First-principles data

monoclinic HfO2 [P21/c], interstitial N next to interstitial N, charge -2, at a 3-fold site of O, C1 symmetry, local vibrational mode: the only one, mainly a stretch of N-N | HSE06 at r2SCAN's lattice (remark: its lab check passed, but had no case like this) | ω_harm 1667 cm^-1
the aqueous cleavage of the Si-N bond of SiH3-NHSiH3 (a cluster model of hydrogen-rich nitride or polysilazane) by water, 3 further explicit waters, in pure water, an alternative to the lowest path found, associative path | ωB97M-V/C-PCM//B3LYP-D4 (remark: this method missed its lab check; ωB97M-V's Si-N barriers are far below those from measured etch rates) | activation free energy at 25 °C (largest rise from the reactants or any earlier minimum) 114.0 kJ mol⁻¹